DFT results

Within r²SCAN+D3(BJ), the orthorhombic copper germanium selenide(010) surface [Imm2] (11.7-Å-thick slab) (remark: doubtful: it includes the strain energy of another functional's geometry) is found to have a surface energy γ of 0.49 J m-2. Within optPBE-vdW, RuPd3Si2Ge2 [Pm] is found to have a heat of formation of -0.39 eV/atom. CuCdHgGaSe4 [C2] was studied in DFT-r2SCAN, where its mean atomic volume equals 25.4 Å³ per atom. Within DFT-HSE06, a neutral B interstitial defect (B(i)) in IrPdGe2 [Pmn21] (32 atoms/cell) is found to have a density of states within about 0.4 eV of the Fermi energy of 0.230 states/eV per atom. A neutral Te interstitial (Te(i)) in TaMo3Se4Te4 [P1] (24-atom cell, μi = μi(pure element)) was studied in DFT-HSE06 (remark: doubtful: it includes the strain energy of another functional's geometry), where its formation energy equals 2.53 eV. Within DFT-r2SCAN, the (10-10) surface of Ba2Sr7 [P-3m1] (11.6 Å film) is found to have an avg. NN distance rNN of 4.116 Å, a film thickness t from the outermost nuclear positions of 9.677 Å and a min. internuclear distance of 4.069 Å. Within DFT-HSE06, Pt on the Cu site (PtCu) in Sc2CuSi3 [Fmmm] (1 out of 6) is found to have an energy of substitution of -1.73 eV. the Cs2AgRhF6(110) surface [Fm-3m] (9.3-Å-thick slab) was studied in HSE12, where its electron affinity equals 3.34 eV. Within HSE12s, the α-VIr(100) surface [Cmmm] (11.5-Å-thick slab) is found to have a work function φ of 4.70 eV. Within DFT-HSE06, a neutral Al-on-Ag antisite (AlAg) (site 4 of 4) in Ag2Al [Cm] (aluminum-rich, 36 atoms/cell) (remark: doubtful: it includes the strain energy of another functional's geometry) is found to have a formation energy of -0.02 eV. Within DFT-HSE06, the (010) surface of Sc3BiS6 [P21/m] (3.8 Å film) is found to have an electron affinity of 3.72 eV. the Sc2ZrN3(10-10) surface [P-3m1] (11.0-Å-thick slab) was studied in r²SCAN+SOC, where its theoretical bandgap equals 0.00 eV. Re on the Mo site (ReMo) in o-MAX TiMo2AlC2 (1 out of 16) was studied in SOGGA (remark: doubtful: it includes the strain energy of another functional's geometry), where its energy of substitution equals 0.50 eV. the Ti5Fe4Ga(101) surface [P4/mmm] (5.7-Å-thick slab) was studied in r²SCAN+rVV10, where its density of states within about 0.2 eV of the Fermi energy equals 0.836 states/eV per atom. Within DFT-r2SCAN, the NaRhSe2(11-20) surface [R-3m] (9.4-Å-thick slab) is found to have a surface energy γ of 0.91 J m-2. Within DFT-PBEsol, SrCa4S5 [C2/m] (remark: doubtful) is found to have an electron effective mass m* of 0.40 m0. Within DFT-HSE06, Te substituting for As (site 1 of 3) in In5Ga3As3Sb5 [Cm] (1 in 6) is found to have a theoretical energy gap between occupied and unoccupied states of 0.000 eV. Within DFT-HSE06, K on the Sr site (KSr) (site 1 of 2) in Sr2CuO2ClBr [I4mm] (1 out of 10) is found to have an energy of substitution of 3.42 eV. the Sc4AuGa3(110) surface [P4/mmm] (7.1-Å-thick slab) was studied in DFT-r2SCAN, where its work function φ equals 3.99 eV. the SrCuAs(11-20) surface [P63/mmc] (6.3-Å-thick slab) was studied in r²SCAN+SOC, where its electron affinity equals 3.36 eV. A neutral P vacancy (VP) (site 3 of 5) in In6Al2P5As3 [P1] (32-atom cell, μi = μi(pure element)) was studied in r²SCAN+D4 (remark: doubtful: it includes the strain energy of another functional's geometry), where its formation energy equals 2.85 eV. Within DFT-PBEsol, the (010) surface of FeAsTe [P21/c] (6.0 Å film) is found to have an electron affinity of 4.88 eV. Within DFT-PBEsol, the Pt4AuCu(110) surface [P4/mmm] (5.9-Å-thick slab) is found to have a work function φ of 5.58 eV. In on the Sn site (InSn) in NiSnSb [R-3m] (25% In doping) was studied in optB88-vdW, where its density of states within about 0.4 eV of the Fermi energy equals 0.485 states/eV per atom.